Computed values

* LaYMo2N6 (Pm), +2.4% uniaxial strain along [001], other dimensions held: r2SCAN calculated band gap 1.48 eV
* CaYNO (P4/mmm, no. 123): B1WC calculated band gap 1.68 eV
* Au3As (Pm-3m, no. 221): WC calculated band gap 0.37 eV
* CdCN2 (R-3m): HSE06 calculated band gap 3.63 eV
* ScMgPd6 (P4/mmm): HSE06 calculated band gap 0.00 eV
* Fe4Ag5 (I4/mmm, no. 139): PBEsol calculated band gap 0.00 eV
* TiIrRhGa (I-4m2, no. 119): HSE06 calculated band gap 0.00 eV
* Ca2Sb2O7 (calcium pyroantimonate) (P-1, no. 2): HSE06 calculated band gap 4.02 eV [observed: Ca2Sb2O7 (Imma): band gap 4.02 eV]